First-principles data

- Li5Ti8O16 (P1): r2SCAN meta-GGA shear modulus 99 GPa, Young's modulus 248 GPa
- V5Si2P2 (Cmce): DFT (PBEsol) shear modulus 63 GPa, Young's modulus 171 GPa
- NbTe2 (P63/mmc): r²SCAN+D4 shear modulus 18 GPa, Young's modulus 45 GPa
- La4RuN5 (Immm): r²SCAN+rVV10 shear modulus 74 GPa, Young's modulus 190 GPa
- Fe7TaO12 (P1): r2SCAN meta-GGA shear modulus 74 GPa, Young's modulus 196 GPa
- Al3O3(PO4) (P31m): r2SCAN meta-GGA shear modulus 61 GPa, Young's modulus 163 GPa
- AgAlGeSe4 (I-4): r2SCAN meta-GGA shear modulus 19 GPa, Young's modulus 47 GPa
- NH4LiZnBr4 (Pna2_1): r2SCAN meta-GGA shear modulus 4 GPa, Young's modulus 10 GPa